According to r2SCAN+rVV10 shifted to the HSE06 gap, C28H22Ag2Cl2O8 (space group P-1) has a zero-frequency electronic refractive index of 1.95, an ion-clamped dielectric constant of 3.81, a refractive index at a wavelength of 589 nm of 2.17, a birefringence in the long-wavelength limit of 0.392, a refractive-index anisotropy at 589 nm of 0.815 and a photon energy hν at the 1 per micron onset of direct absorption of 2.62 eV.